Calculated properties

With HSE06-D3(BJ)//r2SCAN+rVV10, we obtain for the reaction AsH3(g) → AsH2* + H* (dissociative adsorption) at the two atoms of one dimer (bare As and bare As) on clean AlAs(001) c(4×4)β (middle dimer of its block, 1.28 nm² cell) (remark: r2SCAN+rVV10 missed its lab check on barriers; other bonds change too) a reverse barrier of 0.53 eV.

With r2SCAN+rVV10, we obtain for the reaction SiH2Cl2(g) → SiH2Cl* + Cl* (dissociative adsorption; SiH2Cl goes to the Ge atom and Cl to the B atom) at the two atoms of one dimer (bare Ge and bare B) on otherwise H-saturated Ge(001)(2×1) (periodic surface cell, 2.56 nm²) (remark: this method missed its lab check on barriers; its electronic state is in doubt) a reverse barrier of 1.27 eV.